Calculated properties

[r2SCAN+U+rVV10 and HSE06] Fe3(SO4)2(OH)5·2H2O in P1: largest shear thickness coupling k2 = 6.7 %, largest clamped film e31f = 0.49 C/m², largest harvesting figure = 3.1 GPa
[r2SCAN+U and HSE06] MnCrTi(PO₄)₃ in R3c, rhombohedral: electronic permittivity = 3.22, ionic permittivity = 6.88, refractive index = 1.79, birefringence = 0.028, reflectance below the gap = 0.081, electronic polarisability = 22.3 Å³ per formula unit